Calculated properties

We ran harmonic transition-state theory on rev-vdW-DF2 on the surface reaction SiH3CH3_ads → SiH2CH3_ads + H_ads on single-crystal Ru(0001) (remark: this method missed its lab check on barriers; a bond is so stretched that an adsorbate may be little more than its pieces; it probably has a faster way to split; no saddle was found on the path; a reactant or product has no intact minimum) and found that its log10 of the site-normalized backward rate constant in s⁻¹ at unit coverages, 300 °C is 4.5. We ran B2GP-PLYP-D3(BJ)//ωB97X-D3(BJ) on dissociative electron attachment to gas-phase PHCl yielding Cl⁻ and PH (remark: not checked against measurements) and found that its thermochemical threshold at 0 K is -0.27 eV. We ran r2SCAN+rVV10 on the etch step (*Si)(*SiH)2Si(OH) + H2O2(g) → (*SiH)2Si(OH)2 + *Si(OH) (H2O2 breaking the Si-Si back bond) on Si(110) surface with each topmost Si atom bonded to one H atom (1.25 nm² surface cell) and found that its change in outward dipole moment per cell after the reaction step and removal of any gaseous product, relative to the surface before the step is 0.15 e Å. We ran r2SCAN ΔSCF on HSE06 geometries on a P atom (bonded to 4 In at 2.55 to 2.56 Å; 2.3 Å into the InP from the interface) in a stack of fully strained In0.5Ga0.5As on (001) InP (remark: atoms' shifts narrowly missed their lab check; one small model of the interface; the alloy is an ordered stand-in) and found that its P 2p XPS peak shift toward higher binding energy from the average position inside the InP is -0.01 eV.